Calculations on Mo deposition on an Mo(110) substrate by thermal ALD with sequential exposures to Mo(C$_6$H$_6$)$_2$ and then (CH$_3$)$_3$CNH$_2$ (doses: 10 Pa for 2 s then 100 Pa for 10 s, with 5 s purges) with a mean-field microkinetic model on RPBE//rev-vdW-DF2 (worse than guessing on published processes) (remark: this model missed its lab check; the model has no sink for the precursor's carbon, so any that stays limits growth; unlimited, CVD-like growth from an endless supply of gas, with solid Mo2C favoured) yield a net growth per cycle (GPC) of Mo at 100 °C of 6.4 atoms/nm².

Calculations on the reaction Ta(NH3)Br2* → TaBr2* + NH3* on N-terminated ε-TaN(10-11) with rev-vdW-DF2 (remark: this method puts whole depositions too far uphill) yield a reaction energy relative to isolated adsorbed species, without coadsorbate interactions of -0.34 eV.

With HSE06 + Boltzmann transport with a constant mean free path, we obtain for IrSn2 (space group Fm-3m) (r2SCAN structure) (remark: not checked against measurements) a Δρ$_⊥$/ρ$_0$ (orbital, averaged over three axes, Bλ = 100 T·nm) of 1.2 %, a Δρ$_⊥$/ρ$_0$ (orbital, averaged over three axes, Bλ = 1000 T·nm) of 21 %, an orbital magnetoresistance with field parallel to current (average of three axes, B times mean free path = 100 T nm) of 0.96 % and an orbital magnetoresistance with field parallel to current (average of three axes, B times mean free path = 1000 T nm) of 18 %.

With GGA-PBEsol, we obtain for AlN (wurtzite), Nd content 8.33% of cation sites (fully relaxed, single Al$_{44}$Nd$_4$N$_{48}$ SQS, single domain) (remark: not checked against measurements) an elastic tensor component C$_{11}$ of 322 GPa, an elastic tensor component C$_{12}$ of 133 GPa, an elastic tensor component C$_{13}$ of 111 GPa, an elastic tensor component C$_{33}$ of 311 GPa and an elastic tensor component C$_{44}$ of 93 GPa.

With r²SCAN, we obtain for an O atom (bonded to 3 In; 3.24 Å from the defect) at an O vacancy holding one H (charge -1; as H on metal; the missing O was bonded to 1 In and 2 Zn; nearest metals Zn at 1.2 Å, In at 1.9 Å, Zn at 2.1 Å, Ga at 3.1 Å and Zn at 3.7 Å) in amorphous InGaZnO4 of low density (5.53 g/cm³) (remark: not checked against measurements; a learned potential made the glass; metals trap two of the electrons, and in HSE06 such forms are almost never as stable as charge +1; includes a lasting rearrangement of the glass; without the cell's charged background, about 0.2 eV higher per unit of positive charge; with the core hole its sign may differ) an initial-state O 1s core-level binding energy shift relative to the O average in the defect-free film of -0.62 eV and an initial-state O 1s core-level binding energy shift relative to the same atom in the defect-free structure of -0.05 eV.

Calculations on the Si-N cleavage reaction in the SiN_x wet etch by aqueous HF (model cluster Si(NH$_2$)$_3$-N(SiH$_3$)$_2$) (1 M etchant, 3 more waters treated explicitly, associative channel) with PBE0-D3(BJ)/SMD//B3LYP-D4 (remark: this method missed its lab check; the change with temperature is unreliable; probably overstates the barrier, as another protonated group would leave first; ωB97M-V's Si-N barriers are far below those from measured etch rates) yield a log10 of the Eyring rate constant per bond (s⁻¹) at 80 °C and 1 M etchant of 1.7.

With PBEsol ΔSCF on r2SCAN+rVV10 geometries, we obtain for a Mo atom (in C10H24MoN3; bonded to 3 N, and to 2 O of the surface) of the adsorbed product of the step O-H* + Mo(NtBu)2(NMe2)2 → O-Mo(NtBu)2(NMe2)* + HNMe2 on ($\bar{1}$11)-oriented monoclinic HfO$_2$ after surface hydroxylation (2.3 × 10¹⁴ terminal and 2.3 × 10¹⁴ bridging OH groups/cm²) (surface concentration Γ = 0.76 nm⁻²) (remark: its lab check passed, but had no case like this; its calibration, in a metal, may not carry over; the product may have lower forms; functionals disagree widely; less sure for a transition metal in a compound) a Mo 3d5/2 core ionization energy (relative to the vacuum level of the surface with no adsorbate, calibrated using one experimental peak) of 235.46 eV.

With optB88-vdW//rev-vdW-DF2, we obtain for adsorbed C$_2$H$_4$ on Si-terminated IrSi(011), with lattice axes ordered b < a < c (simulation cell of 1.57 nm² in the surface plane) (remark: not checked against measurements; a forced packing, past saturation; lies above a mixture of thinner and denser layers in rev-vdW-DF2) an integral adsorption energy per adsorbate at 5.7 nm⁻² (negative if bound) of -0.94 eV.

Calculations on Ru at the coincidence interface of Cu(111) with Ru(0001) (interfacial solute density of one atom per 0.72 nm², 13:12 surface cells in coincidence at 16.1°, ruthenium layer strained by -2.7% and -2.7%) with r²SCAN (remark: not checked against measurements; an idealized interface, with no sites tried inside the Ru; the conductor would break within itself first) yield a solute segregation energy to the free Cu fracture surface relative to a substitutional site in bulk Cu (negative if bound) of 0.12 eV.

Calculations on interstitial Cu in amorphous GeSe (Fermi level at the middle of the band gap) with PBEsol on r2SCAN geometries (remark: not checked against measurements; a learned potential made the glass; no lower charge was tried) yield a thermodynamically stable charge state of 1 e.

Calculations on the reaction Ir(MeCp)(chd)* → Ir(cyclo[CH2CHCHCHCHCH])(MeCp)* + H* on Ir(111) precovered with 7.4 O per nm² (1.61 nm² cell, chd: 1,3-cyclohexadiene) with RPBE//rev-vdW-DF2 yield a ΔE$_{TS}$ relative to the clean surface (gas-phase reference for both) of 0.11 eV.

With r2SCAN-D4//ωB97X-D3(BJ), we obtain for the gas-phase ion-pair formation e⁻ + InMeF(dmp) → InMeF⁻ + dmp⁺ (rearranged) + e⁻ (dmp: 3-dimethylaminopropyl) (remark: not checked against measurements) a thermochemical threshold at 0 K of 6.37 eV.

Calculations on the initial uptake of bis(cyclopentadienyl)dihydridomolybdenum with no inhibitor on bare C54-TiSi$_2$(001) substrate against an amorphous SiO$_2$ substrate with 4.1 × 10¹⁴ OH/cm² (precursor pressure of 10 Pa) with transition-state theory on r2SCAN+rVV10 (no better than guessing on published processes) (remark: this method missed its lab check on sticking probabilities; first steps on ideal surfaces, not a film's selectivity; one patch of a glass that a learned potential made; the slab has a lower form; this approach missed its lab check on selectivity; uptake on SiO2 may be too high; uptake on TiSi2(001) may be too high) yield a log₁₀ of the uptake-rate ratio of TiSi$_2$(001) to SiO$_2$ at 350 °C of 6.5.

With r2SCAN+rVV10, we obtain for the reaction MoO2(acac)2 → MoO(acac)2* + O* (MoO2(acac)2 = bis(acetylacetonato)dioxomolybdenum) on bare W(110) slab (lateral cell area: 1.48 nm²) (remark: other bonds change too; the saddle may be that of another motion) a QTAIM charge of the reacting W atom at the transition state of 0.32 e, a QTAIM charge of the reacting Mo atom at the transition state of 1.59 e and a QTAIM charge of the reacting O atom at the transition state of -1.18 e.

Calculations on the gas-phase dissociative electron attachment e⁻ + Sn(NMe2)4 → Sn(NMe2)3⁻ + NMe2 with ωB97M-V//ωB97X-D3(BJ) (remark: not checked against measurements) yield a thermochemical threshold at 0 K of 0.12 eV.

Calculations on the Si-terminated tetragonal MoSi$_2$(112) surface with one Si atom at 4.4 Å depth replaced by Mg with r2SCAN+rVV10 on rescaled rev-vdW-DF2 geometries (remark: the same calculation in rev-vdW-DF2 missed its lab check on pure metals) yield a Mg-for-Si substitution energy vs. solid magnesium and silicon of 1.44 eV.

With PBEsol (partly with r2SCAN force constants) + T-matrix and Boltzmann transport, we obtain for C on Al's site in AlSb (space group F-43m) (charge +1, no free-carrier scattering, 1e20 defects/cm³) (remark: the same calculation in r2SCAN missed its lab check on dopants that give free carriers; the defect's scattering is probably a little low) a mode-averaged phonon-defect scattering rate at 0.5 THz with only the interatomic force constants (IFCs) perturbed of 0.025 ns⁻¹, a mode-averaged phonon-defect scattering rate at 1 THz with only the interatomic force constants (IFCs) perturbed of 0.81 ns⁻¹, a mode-averaged phonon-defect scattering rate at 1.5 THz with only the interatomic force constants (IFCs) perturbed of 26 ns⁻¹, a mode-averaged phonon-defect scattering rate at 2 THz with only the interatomic force constants (IFCs) perturbed of 92 ns⁻¹ and a mode-averaged phonon-defect scattering rate at 3 THz with only the interatomic force constants (IFCs) perturbed of 61 ns⁻¹.

Calculations on H_i in a-In-Ga-Zn-O (In:Ga:Zn = 2:1:3) (charge +1 (hydroxyl), O–Zn bond lengths 1.98, 2.00 and 2.09 Å, H to next O 1.47 Å) with r²SCAN (remark: a learned potential made the glass; this method's wavenumbers just missed their lab check) yield a harmonic O-H stretching frequency of 2604 1/cm, an oxygen–hydrogen bond length of 1.022 Å and a H Bader charge of 0.63 e.

Calculations on clean MgO(100) with adsorbed CH$_4$ (non-dissociative adsorption, θ = 0.71 nm⁻²) with r2SCAN+rVV10 yield a ΔE$_{ads}$ (negative means binding) of -0.18 eV.

Calculations on the Σ3 [1$\bar{1}$0] asymmetric tilt CSL boundary joining the (55$\bar{7}$) and ($\bar{1}$$\bar{1}$3) planes in diamond-cubic silicon with r²SCAN (remark: not checked against measurements; a lower structure may exist; may not be converged; the boundary was relaxed in a higher electronic state) yield a work of separation of 2.53 J/m2.

Calculations on the reaction MoHF$_4$(g) + e⁻ → MoF$_4$⁺(g) + H⁻(g) + e⁻ with CCSD(T)//ωB97X-D3(BJ) (remark: not checked against measurements) yield a thermochemical threshold at 0 K of 10.62 eV.

With rev-vdW-DF2, we obtain for O atom transfer from adsorbed MoOCl$_4$ to the Si-terminated Mo$_5$Si$_3$(110) surface, leaving MoCl$_4$* (remark: it probably has a faster way to split; further bonds break past the saddle) a Mo–O distance in the transition state, breaking bond of 2.34 Å, an absolute value of the transition-state imaginary frequency, frozen slab of 187 1/cm, a net adsorbate charge at the transition state from Bader analysis of -2.44 e and a ΔZPE‡ (forward) of -0.02 eV.

Calculations on an extra Mn atom in amorphous SiO2 (charge 0, mean over cells' lowest sites) with DD-PBE0 on r2SCAN geometries (remark: not checked against measurements; a learned potential made the glass) yield a dissolution energy with respect to a free Mn atom of -0.19 eV.

Calculations on a vacancy of Si in alpha-quartz SiO2 (space group P3221) (net spin 0 μB at charge 0 and 1 μB at charge -1, in a metastable form at charge 0) with HISS + one-dimensional multiphonon theory with HSE06 coupling (remark: may be a broken-symmetry spin state; one charge is never the lowest (negative U); one vibration describes it poorly; the carrier changes its orbital on the way; from an extrapolated curve; other routes probably dominate; such values missed their lab check badly, and real capture can be far faster) yield a direct multiphonon-emission cross section for valence-band hole capture at room temperature, q = -1 of 1.1e-19 cm².

With PBEsol ΔSCF on r2SCAN geometries, we obtain for an O atom (bonded to 1 Si at 1.64 Å and 2 Ru at 2.17 to 2.24 Å; 1.7 Å into the amorphous SiO2 from the electrode's outer plane) in a stack of metal-insulator-metal stack (amorphous SiO$_2$, Ru(0001) electrodes, O excess of 1.1 atoms/nm²) (remark: atoms' shifts narrowly missed their lab check; one small model of the interface; the oxide's binding energies are probably too high) an O 1s CEBE (zero at E$_F$, scale calibrated to one measured line) of 530.67 eV.

Calculations on a Zn atom (bonded to 4 O; 2.89 Å from the defect) at interstitial H (charge -1; as a hydroxyl; nearest metals Zn at 2.4 Å, In at 2.6 Å, Zn at 2.6 Å, In at 2.7 Å and Zn at 2.9 Å) in amorphous In-Ga-Zn oxide (In:Ga:Zn = 5:1:3) with r²SCAN (remark: such values missed their lab check; a learned potential made the glass; it may ionize in a larger cell; metals trap two of the electrons, and in HSE06 such forms are almost never as stable as charge +1; includes a lasting rearrangement of the glass) yield a QCC C_Q for Zn-67 of -16.7 MHz and an asymmetry η$_Q$ of the quadrupole coupling tensor of 0.45.

With r2SCAN on r2SCAN+rVV10 geometries, we obtain for a surface Si atom (bonded to 3 Co and 2 Si, and to F of the adsorbate; 0.2 Å below the adsorbate-free surface's top heavy atom) beside reacted SF4 (split into FS (on Co and Si) and 3 × F (on Si)) on adsorbate-free (111) surface of CoSi$_2$ with Si/Co/Si as its top three atomic layers (surface concentration Γ = 0.91 nm⁻²) (remark: other products may be lower) a ground-state q$_{Bader}$(Si) of 1.14 e and a Bader charge on core-ionised Si, counting the hole's positive charge of 0.38 e.

Calculations on an O atom (neighbours Ga at 1.85 Å (which has 4 O), Zn at 1.92 Å (4 O), Zn at 1.93 Å (4 O)) in a-InGaZnO (In:Ga:Zn = 1:3:2) (pristine, quenched model 2, 1 eV broadening, energies calibrated against the measured ZnO peak) with r2SCAN with a full core hole (remark: not checked against measurements; a learned potential made the glass) yield a cross section at the 1st of 2 maxima in the O K-edge NEXAFS spectrum of 1.12 Mb and an O K-edge absorption cross section at the 2nd of 2 peaks of 0.60 Mb.

With PBEsol on HSE06 geometries, we obtain for an interstitial hydrogen atom adjacent to an interstitial hydrogen atom in aluminum nitride (charge -1, spin 1/2, about C3v symmetry, nucleus: Al with 4 N at 1.87 to 1.90 Å and 1 H at 2.00 Å, 2.0 Å from the atom with the most spin, mean of 3 alike) (remark: this charge is never the stable one) a ²⁷Al C$_Q$ of -1.06 MHz and a net unpaired spin inside the atomic Voronoi polyhedron of 0.005 electrons.

Calculations on the reaction Hf* + 4 F* + 4 HI(g) → Hf vacancy + HfI4(g) + 4 HF(g) at a top Hf atom (originally bonded to 6 F) on HfF$_4$(100) slab (lateral cell area of 1.52 nm²) with ωB97M-V//r2SCAN+rVV10 (remark: r2SCAN+rVV10 missed its lab check on which materials etch) yield an overall energy of reaction per atom etched of 5.05 eV.

Calculations on gaseous WF5(OtBu) (name: (tert-butoxo)pentafluorotungsten) with ωB97M-V without VV10//ωB97X-D3(BJ) yield a permanent dipole moment (PDM) of 5.91 D.

With r2SCAN with HSE06 band edges, we obtain for an interstitial manganese atom in gallium(III) nitride (best-case growth conditions for incorporation, μ_Mn = -0.39 eV with the elemental standard state as zero) (remark: a lower state may be missing; an unsure finite-size correction; not checked against measurements) a formation energy at the VBM for charge state +3 of 0.86 eV.